| Compound | Symmetry | Case | Method | Remark | Result |
|---|---|---|---|---|---|
| interstitial H near the interface of nitrided SiO2 on Si(110) | - | host a-SiO2, depth from interface 1: 0.5 Å, bonded neighbors: 1 N at q = +1, 1 Si at q = -1 | HISS | one site in one model; one charge is only metastable; the same calculation in HSE06 missed its lab check | thermodynamic transition level ε(+1/-1) relative to the Si valence band maximum 1.55 eV |
| a-InGaO (In:Ga = 2:1) | - | In atom (with a share of the trapped electrons; neighbours O at 2.10, 2.29, 2.37 and 2.45 Å; H at 2.22 Å; nearest metal Ga at 2.71 Å; 1.76 Å from the defect) at an O vacancy with one H 2.8 Å away (charge -1; as H on metal; the missing O was bonded to 2 In and 2 Ga; the metals nearest to the vacant site are In at 1.8 Å, Ga at 1.9 Å, In at 2.2 Å, Ga at 2.5 Å and Ga at 3.6 Å) | HSE06 ΔSCF on r2SCAN geometries | not checked against measurements; a learned potential made the glass; metals trap two of the electrons, and in HSE06 such forms are almost never as stable as charge +1; includes a lasting rearrangement of the glass; without the cell's charged background, about 0.2 eV higher per unit of positive charge | core-electron binding energy shift ΔCEBE of In 3d from the In mean in the defect-free film -0.17 eV |
| InSb | - | nickel interstitial | DD-RSH-CAM | a lower state may be missing; a charge may not be stable; a further charge may be stable; this method missed its lab check | highest stable charge state 2 e |
| C | Fd-3m | C_i at the undissociated 60° dislocation core, Burgers vector 1/2⟨110⟩, line along ⟨110⟩, glide plane (111), core structure: glide set, with a 5/7 ring and its core atoms paired along the line, one defect per 10.1 Å of line | HSE06 on r2SCAN geometries | not checked against measurements | lowest-formation-energy charge state in the dislocation core, EF at midgap 0.00 e; ground-state charge of the defect in bulk material away from the dislocation, EF at the middle of the band gap 0.00 e; Fermi level above the bulk VBM at which the defect at the core changes between charge states +1 and 0 0.88 eV; Fermi level above the bulk VBM at which the defect at the core changes between charge states 0 and -1 3.07 eV; Fermi level above the bulk VBM at which the defect at the core changes between charge states -1 and -2 4.12 eV; (+1/0) transition level above the bulk valence band maximum for the defect in bulk material 1.13 eV |
| reaction N2H4* → 2 NH2* on Ru(0001) precovered with 1.9 (MeCp) per nm² | - | slab cell with a surface area of 1.59 nm² | harmonic transition-state theory on optB88-vdW//rev-vdW-DF2 | the same calculation in rev-vdW-DF2 missed its lab check on clean surfaces' barriers; any barrier to entering the layer is left out | log10 of the probability of reaction per impinging gas molecule at 300 °C, provided the layer does not block it 0.0 |
| Hf0.5Zr0.5O2 (polar orthorhombic Pca2₁) doped with Mg on 6.25% of the cation sublattice and charge-balanced by vacancies on 3.12% of O sites | - | coherent with the (001) plane of the polar phase at 0% biaxial strain, in its own most stable orientation, one SQS supercell (Hf15Zr15Mg2O62) | PBEsol | not checked against measurements | shortest axis of the pseudocubic unit cell 5.040 Å; median of the three pseudocubic lattice parameters 5.071 Å; longest pseudocubic axis 5.214 Å |
| gaseous Rh(hfac)(C2H4)2 | - | name: bis(ethylene)(hexafluoroacetylacetonato)rhodium | G0W0@ωB97X-D3(BJ)//ωB97X-D3(BJ) | not checked against measurements | negative of the energy of occupied level 7 relative to vacuum, counted from the highest, degenerate levels grouped 11.3 eV; negative of the energy of occupied level 8 relative to vacuum, counted from the highest, degenerate levels grouped 11.9 eV; negative of the energy of occupied level 9 relative to vacuum, counted from the highest, degenerate levels grouped 12.4 eV; negative of the energy of occupied level 10 relative to vacuum, counted from the highest, degenerate levels grouped 12.7 eV; negative of the energy of occupied level 11 relative to vacuum, counted from the highest, degenerate levels grouped 13.6 eV; negative of the energy of occupied level 12 relative to vacuum, counted from the highest, degenerate levels grouped 14.0 eV |
| AlN | - | magnesium substituting for aluminum neighboring calcium substituting for aluminum, charge -1, spin 1/2, about Cs symmetry, nucleus: Al with 4 N at 1.89 Å, 4.15 Å from the atom with the most spin, mean of 2 alike | PBEsol on HSE06 geometries | - | quadrupole coupling constant CQ(²⁷Al) 0.95 MHz; local spin population from Voronoi analysis 0.000 electrons |